DFT results

transition-state theory on ωB97M(2)//PBE0-D3(BJ) gives the gas-phase reaction SiMe3(OEt) + H2O → SiMe2(OH)(OEt) + CH4 (remark: not checked against measurements; the barrier from the reactants' complex may be much higher) a base-10 logarithm of the per-molecule reaction rate in s⁻¹ at 200 °C and p(co-reactant) = 100 Pa of -18.8, a base-10 logarithm of the per-molecule reaction rate in s⁻¹ at 300 °C and p(co-reactant) = 100 Pa of -15.1 and a base-10 logarithm of the per-molecule reaction rate in s⁻¹ at 400 °C and p(co-reactant) = 100 Pa of -12.5.
r2SCAN+rVV10 gives a free-standing (0001) film of 4 cation layers cut from wurtzite (P63mc) ZnO (2×2 cell, with 2 × (OH⁻ added on the positive face and H⁺ added on the negative face) per 36 Å² cell) (remark: not checked against measurements; sensitive to the arrangement of H; the k-mesh can miss a band edge) an electron affinity χ of the positively poled surface, referenced to the bulk conduction band minimum of 3.03 eV and an electron affinity χ of the negatively poled surface, referenced to the bulk conduction band minimum of 3.76 eV.
ωB97M-V//r2SCAN+rVV10 gives the etch step (*Si)2(*SiH)SiH + H2O(g) → (*Si)2SiH(OH) + *SiH2 (H2O breaking the Si-Si dimer bond) on mono-H-terminated Si(100)-(2×1) (one H bonded to each dimer atom) (1.18 nm² cell) (remark: r2SCAN+rVV10 missed its lab check on barriers) an activation barrier relative to the adsorbed state of 1.46 eV, a transition-state energy relative to the separated reactants of 1.20 eV, an activation barrier in the reverse direction of 2.05 eV and an overall activation barrier (maximum energy increase from any state to a subsequent one) of 1.46 eV.
HSE06//r2SCAN+rVV10 predicts that AlN(0001), with three F for every four top Al atoms (remark: the slab has an unscreened polarization field; this level lies at the slab's back; a thin slab's edges, which may be those of its other face) has a conduction-band minimum (CBM) referenced to vacuum of -5.04 eV.
PBEsol on r2SCAN geometries predicts that W_i in amorphous WN (relaxed from the largest voids, mean over sites) (remark: the same calculation in r2SCAN missed its lab check; a learned potential made the glass; single hops understate the barrier to diffusion) has a lowest single-hop migration barrier of 1.46 eV and an E<sub>sol</sub> at the TS of the minimum-barrier hop (vs. bulk W) of 1.68 eV.
r2SCAN+rVV10 predicts that anatase TiO2 with 2 Sc for Ti and 2 interstitial H in 8 formula units (lowest arrangement found, stress-free, space group P-1, the ideal anatase cell's axes a ≤ b) (remark: not checked against measurements) has an a-axis lattice constant of 3.825 angstrom, a b-axis lattice constant of 3.825 angstrom, a cell length c of 9.795 angstrom, a formula-unit volume of 35.82 Å3 and a largest departure of a unit-cell angle from 90° of 0.9 deg.
optB88-vdW//rev-vdW-DF2 predicts that the reaction Al(CH3)2Cl2* + Rh(CO)2* → Rh(CH3)(CO)2* + Al(CH3)Cl2* on Al/Rh-terminated RhAl(110) (remark: the same calculation in rev-vdW-DF2 missed its lab check; the saddle is only one stage's, and another may be higher; DFT didn't follow the whole path; the saddle is mainly another motion than the bond's breaking) has a reaction barrier referenced to the separately adsorbed reactants of 0.80 eV.
r2SCAN predicts that 3C-SiC (space group F-43m) doped with 1.8×10²¹ cm⁻³ Al occupying 3.7% of the Si sites (periodic array of neutral dopants, at the undoped r2SCAN lattice, no spin-orbit coupling) (remark: not checked against measurements) has an E<sub>v</sub>(doped) − E<sub>v</sub>(undoped) for the lowest sublevel of the split edge of -0.438 eV, a spectral weight of the lowest VBM-derived level of 12 %, an energy of the second-lowest VBM-derived level in the doped crystal relative to the undoped VBM of 0.130 eV and a share of the valence-band-edge spectral weight in the second-lowest split level of 87 %.